Calculated properties

* Ta2AsP (Pmc21): hybrid DFT (HSE06) mean density of states in a window of roughly ±0.2 eV centred on E_F 0.280 states/eV per atom
* Sc2Ag3 (I4/mmm): PET-OMat-S (machine-learned potential) cell volume per atom 20 Å³/atom